Computed values

Task: estimate the rev-vdW-DF2 result for Al/Ni-terminated NiAl(110) with one outermost Al atom replaced by Nb.
Answer: z(Nb) − z(top atoms of clean surface) 0.08 Å, off-center displacement of Nb 0.08 Å, d_min(Nb–Ni) 2.53 Å, d_min(Nb–Al) 2.90 Å, q_Bader(Nb) 0.89 e and max. host atom displacement 0.09 Å